According to LDA, cubic zirconium carbide (ε_[111] = -2%, uniaxial) has a DOS near EF (about ±0.2 eV) of 0.155 states/eV per atom and a ⟨vF⟩ of 5.320 10⁵ m/s.
At the HSE06 level, tetragonal La2IrCuC in No. 123 shows an atomic volume of 21.8 Å³/atom.
According to PBEsol, tetragonal Zr8CuRuRh2 in No. 139 has an atomic volume of 18.6 Å³/atom.
At the PET-MAD-S 1.6 (machine-learned potential) level, rhombohedral BaCaTe2 in No. 166 shows an atomic volume of 37.8 Å³/atom.
At the rVV10 level, orthorhombic Sr2AgZn in No. 38 shows a calculated band-gap energy of 0.00 eV.
At the r²SCAN level, tetragonal Al6P5As in No. 115 (ε_[001] = +0.8%, uniaxial) shows a mean transverse normal strain of -0.257 %.
According to LDA, Co2GaGe in Fm-3m (+4.5% biaxial strain in the (001) plane) has a DOS near EF (about ±0.2 eV) of 0.786 states/eV per atom, a ⟨vF⟩ of 2.816 10⁵ m/s, a spin polarization near the Fermi level of -24.41 %, a maximum spin magnetic moment on a single atom of 0.332 μB, an energy relative to the unstrained structure of 34.42 meV atom⁻¹ and an average in-plane stress (tensile positive) of 9.028 GPa.
At the optB88-vdW level, cubic Zn4OTe3 in No. 215 (under biaxial strain of +1.5% in the (001) plane) (remark: doubtful) shows a DOS near EF (about ±0.2 eV) of 0.255 states/eV per atom.
According to PBEsol, hexagonal Ti4AlSiN2 in No. 187 has an enthalpy of formation of -1.34 eV per atom.
At the PBEsol+SOC level, ScLiZnAl in F-43m shows a B0 of 74 GPa.
According to SevenNet-0 (machine-learned potential), Mg2WO5 in Cmcm has a frequency of the lowest Γ-point optical mode (negative values denote imaginary frequencies) of 47.56 cm⁻¹.
At the r²SCAN level, tetragonal LaInOSe2 in No. 129 (remark: without LO-TO splitting) shows a highest-frequency Γ mode without LO–TO splitting of 460 cm⁻¹.
According to BLYP, Mo2N in P-31m (remark: doubtful: it includes the strain energy of another functional's geometry) has an enthalpy of formation of -0.19 eV per atom. Experimentally, Mo2N (phase not stated) has a formation enthalpy of -19.5 kcal/mol (298.15 K, combustion calorimetry).
At the HISS level, rhombohedral InGa4P5 in No. 160 (ε_[0001] = -2%, uniaxial) shows a calculated band-gap energy of 2.23 eV.
At the PBEsol level, Ti2NbCo6Ga3 in Immm shows an atomic volume of 12.2 Å³/atom.
According to r2SCAN+D3(BJ), hexagonal GeSiC2 in No. 187 (uniaxial strain ∥ [11-20]: +1%, transverse dimensions constant) (remark: without LO-TO splitting) has a highest-frequency Γ mode without LO–TO splitting of 922 cm⁻¹.
According to r²SCAN, tetragonal Ag2RaSiS4 in No. 121 has a low-frequency dielectric constant of 9.9.
According to TASK, RbNaPdC2 in P3m1 (remark: doubtful) has a hole eff. mass (directional harmonic avg.) of 0.571 m_e.
According to PBEsol, rhombohedral InSi2 in No. 166 has a frequency of the lowest Γ-point optical mode (negative values denote imaginary frequencies) of 56.26 cm⁻¹, a basal-plane resistivity due to electron-phonon scattering at 300 K of 25.82 uOhm cm, a phonon contribution to the c-axis resistivity at 300 K of 10.97 uOhm cm, a λ of 0.865 and a mean free path of electrons at 300 K of 7.463 nm.
At the rVV10 level, trigonal HfZr2S6 in No. 162 shows a calculated direct band gap of 1.514 eV.
According to PBEsol+DMFT, tetragonal TiInSb in No. 129 has a maximum dynamically screened moment of a d shell in the paramagnetic state of 0.357 μB, a largest instantaneous d-electron local moment of 1.694 μB and a quasi-particle mass in units of the bare band mass of 1.274.
At the HSE06 level, trigonal Sc2AlN3 in No. 164 (under biaxial strain of +1.6% in the (0001) plane) shows a calculated direct band gap of 3.008 eV.
At the DD-r2SCANH level, tetragonal K2Ca2BiAs in No. 99 (under biaxial strain of +1.5% in the (001) plane) shows a calculated direct band gap of 2.223 eV.
At the r2SCAN-L level, cubic V2MoCr in No. 225 (uniaxial strain ∥ [110]: +1.5%, transverse dimensions constant) shows a DOS near EF (about ±0.2 eV) of 0.919 states/eV per atom, a ⟨vF⟩ of 4.719 10⁵ m/s, an energy relative to the unstrained structure of 2.617 meV atom⁻¹ and an applied uniaxial stress (σ > 0 for tension) of 4.171 GPa.
According to r²SCAN, B3N2P in C222 (at 1.5 GPa) has a calculated direct band gap of 1.683 eV.
At the r2SCAN+rVV10 level, orthorhombic Ca2Cu3 in No. 71 shows an atomic volume of 19.5 Å³/atom.
At the LDA level, orthorhombic Ir2Rh in No. 71 shows a DOS near EF (about ±0.2 eV) of 0.943 states/eV per atom and a ⟨vF⟩ of 5.665 10⁵ m/s.
At the PET-OMat-S (machine-learned potential) level, In5As2Sb3 in Imm2 shows a frequency of the lowest Γ-point optical mode (negative values denote imaginary frequencies) of 31.84 cm⁻¹.
According to HSE12s, cubic Heusler MnNi2Ga has a magnetic moment per atom of 1.51 μB/atom. In the lab, it shows a saturation moment per atom of 1.05 μB.
At the vdW-DF3-opt1 level, monoclinic NbW2 in No. 12 shows an atomic volume of 16.3 Å³/atom.
According to HSE06, orthorhombic Mg2HgSTe2 in No. 44 has a calculated band-gap energy of 1.76 eV.
According to HSE06, KNaCu2Br4 in I222 has a calculated direct band gap of 4.225 eV and a hole eff. mass (directional harmonic avg.) of 1.147 m_e.